Calculated properties

| compound | symmetry | case | method | remark | result |
|---|---|---|---|---|---|
| ScGa$_3$Al$_2$N$_6$ | P3m1 | neutral vacancy on the Al sublattice (VAl) (site 2 of 2), 36-atom host supercell | DFT (LDA) | doubtful: the moment doesn't fit the electron count, so bands are partly filled on this k-mesh | net spin moment of the cell 2.896 μB; largest spin moment on one atom 0.491 μB |
| (110)-oriented NiAgCu$_2$Al$_2$ surface | P4mm | 4.3 Å thick layer | AM05 | doubtful | density of states within about 0.2 eV of the Fermi level 0.488 states/eV per atom |
| Na$_2$SeO$_3$ (sodium selenite) | P321 | neutral vacancy on the Na sublattice (VNa) (site 1 of 3), vs. pure elements, 36 atoms/cell | MACE-MPA-0 (machine-learned potential) | - | formation energy 2.31 eV |
| HfZrSe4 | R-3m | (11-20) surface, 9.9 Å film | rev-vdW-DF2 | - | density of states within about 0.2 eV of the Fermi level 0.157 states/eV per atom |
| GeSnO$_4$ | Cmmm | In incorporated on the Ge sublattice (InGe), sublattice concentration 1/4 | DFT-PBE | doubtful: it includes the strain energy of another functional's geometry | substitution energy 1.78 eV |
| CoAuGeSi | Pmn21 | (100) surface, 3.6 Å film | DFT-PBE | - | density of states within about 0.2 eV of the Fermi level 0.734 states/eV per atom |
| SnSiGeC | Pmm2 | - | MACE-MPA-0 (machine-learned potential) | doubtful: the cell and its end members may not have kept one structure | energy of mixing from SnSiGe2 and SnSiC2 in the P-4m2 structure 103.0 meV/atom |
| pyrite-type palladium disulfide | Pa$\bar{3}$ | - | DFT-PBE | doubtful: the average over energy may be far from the value at the Fermi level itself, and can even change the other way | density of states within about 0.4 eV of the Fermi level 0.568 states/eV per atom |